Computed values

Pd3Cs2P2 (space group P-3m1, #164) was studied in r2SCAN+rVV10, where its density equals 4.59 g/cm³, its energy above competing phases equals 393 meV/atom, its cohesive energy equals 3.30 eV/atom and its states at Fermi level equals 0.57 per eV per atom.